DFT results

[r²SCAN] Li₂MnSnSe₄ (I4̄), chromium-on-manganese substitution (CrMn), substitution level 1/4: cell parameter a = 6.027 Å, c-axis length = 11.23 Å, ⟨dNN⟩ (dopant site, 4-fold coordination) = 2.508 Å, relative change in volume per atom = -0.171 %
[PBEsol] SrPd₂ZnAl (I4̄m2): C33 = 114.6 GPa, C44 = 30.32 GPa, isotropic Poisson ratio (VRH) = 0.375, polycrystalline longitudinal elastic wave velocity vl = 4.069 km/s, speed of sound (shear waves, polycrystal) = 1.821 km/s, Debye temperature ΘD from the average sound velocity = 227.3 K
[PBEsol] Al₃P₂As (P4̄m2), lead-on-aluminum substitution (PbAl) (site 4 of 4), substitution level 1/24: substitutional energy = 2.11 eV
[BEEF-vdW] Pt3Ge2 (Cmcm), Sn substituting for Ge (7-fold site), 1 in 12 (remark: doubtful: it includes the strain energy of another functional's geometry): substitutional energy = 0.11 eV
[BEEF-vdW] TlNi3O6 (C2/m), (010) surface, 16.9 Å film: net spin moment = 0.10 μB per atom
[PBEsol] Cu₂Sn₃, (0001)-oriented film, ≈8 Å thick, Cu → Au substitution at the outermost Cu sites: mean nearest-neighbour (NN) spacing = 2.595 Å, separation of the outermost nuclei along the surface normal = 7.543 Å, first-neighbor distance from a substitutional site to the film's host atoms = 2.513 Å
[r2SCAN+rVV10] PdPtGe (I4̄m2), cobalt-on-platinum substitution (CoPt), 12.5% Co doping: electronic density of states near the Fermi level (within about 0.4 eV) = 0.384 states/eV per atom
[BLYP] Sn2SSe2Te (C2/m), Sb substituting for Te, 1 in 4 (remark: doubtful: it includes the strain energy of another functional's geometry): substitutional energy = 0.80 eV
[SevenNet-l3i5 (machine-learned potential)] LaPt4Zn2Al (R-3m), neutral Pt-on-La antisite, 32-atom cell, from the pure elements: E_f = 3.71 eV
[r²SCAN] Pd (Fm3̄m), zirconium on a lattice site (ZrPd), substitution level 1/27: substitutional energy = -4.26 eV
[PBEsol] Mg₂TaPd₉ (P4/mmm), cadmium-on-magnesium substitution (CdMg), substitution level 1/8: electronic density of states near the Fermi level (within about 0.4 eV) = 0.710 states/eV per atom
[PBEsol] Zr₃TiN₄ (I4/mmm): atomic volume = 11.3 Å³/atom
[HISS] SiS (Cmc2₁): computed smallest valence-to-conduction band gap at the same k-point = 1.215 eV
[LDA] KBiTe₂ (R3̄m) (remark: doubtful: it includes the strain energy of another functional's geometry): formation energy from the elements = -0.60 eV per atom
[r2SCAN+D3(BJ)-ATM] Ti₄CuGa₅ (P4/m), (101) surface plane, thickness t = 13.1 Å: electronic density of states near the Fermi level (within about 0.2 eV) = 0.662 states/eV per atom
[MACE-MPA-0+D3(BJ) (machine-learned potential)] SnGeBi₄Te₈ (Cm): formation energy from the elements = -0.23 eV per atom
[HISS+SOC] Sr₂IrPtSn₄ (Amm2): atomic volume = 24.3 Å³/atom
[PET-OMat-S (machine-learned potential)] TaNb2Mn3 (P4/mmm): wavenumber of the lowest-lying optical phonon at the Brillouin zone centre (negative if imaginary) = 85.29 cm^-1
[r²SCAN] Cs4Cu2SbBi (Amm2), Zn substituting for Cu, 1 in 8: cell parameter a = 7.048 Å, b-axis length = 11.87 Å, c-axis length = 8.004 Å, ⟨dNN⟩ (dopant site, 2-fold coordination) = 2.539 Å, relative change in volume per atom = 0.646 %
[HSE06] Sc₂Rh₄ZnSn (R3̄m): computed bandgap energy = 0.00 eV
[LDA] Ag₂La₄HgSn (Pmmm): atomic volume = 27.1 Å³/atom
[HSE06] Zn₂Ge₃O₈ (C2/m): computed bandgap energy = 4.21 eV
[N12] MgRh₄Zn₃ (R3̄m), (112̄0) surface plane, thickness t = 10.6 Å: electronic density of states near the Fermi level (within about 0.2 eV) = 0.900 states/eV per atom
[DD-r2SCANH] Fe₂ZrO₅ (Cmcm), neutral oxygen self-interstitial (Oᵢ), 48-atom simulation cell: computed largest gap near EF = 2.794 eV, computed energy gap between occupied and unoccupied states = 2.794 eV, cell spin magnetic moment = 0.000 Bohr magnetons, maximum atom-resolved spin moment = 4.091 Bohr magnetons
[HSE06] Sc₄HfPd₅ (P4/mmm), (110) surface plane, thickness t = 9.2 Å (remark: doubtful): electronic density of states near the Fermi level (within about 0.2 eV) = 0.543 states/eV per atom
[PBEsol] Cs4NiAs2 (R-3m): maximum atom-resolved spin moment = 0.895 Bohr magnetons
[PBEsol] Zr₄Ga₂Se₃S₅ (Cm): computed bandgap energy = 0.00 eV
[HSE06] Y₂Pt₄InGa₃ (P4̄m2), neutral vacancy on the platinum sublattice (VPt) (site 3 of 3), 30-atom simulation cell: electronic density of states near the Fermi level (within about 0.4 eV) = 0.376 states/eV per atom
[LDA (VWN)] osbornite (TiN), scandium-on-titanium substitution (ScTi), 12.5% Sc doping: electronic density of states near the Fermi level (within about 0.4 eV) = 0.412 states/eV per atom
[r²SCAN] Mg3ScNi4 (P4/mmm), (110) surface, 4.4 Å film: electronic density of states near the Fermi level (within about 0.2 eV) = 0.727 states/eV per atom
[rev-vdW-DF2] Hf₂S₃Te (Pm), 2D form, thickness 1 layer (remark: doubtful): work function = 5.05 eV
[r²SCAN] Mo₅Pt₄ (I4/mmm), (110) surface plane, thickness t = 5.9 Å: surface energy γ = 2.23 J/m2